Within r²SCAN0, CsKNa₂Te₂ (space group P4mm, No. 99) is found to have a calculated minimum vertical band gap of 3.693 eV. Within LAK, BaMg2H6 (space group P4/mmm) is found to have a calculated minimum vertical band gap of 3.552 eV.